Calculated properties

HfO2 [Pca21], Sc on Hf's site next to Ta on Hf's site, charge -1, spin 1/2, about C1 symmetry, nucleus: Hf with 7 O at 2.03 to 2.26 Å, 3.41 Å from the atom with the most spin
functional: r2SCAN on HSE06 geometries
remark: the electron may be partly the host's own
atomic spin population (Voronoi partitioning): 0.009 electrons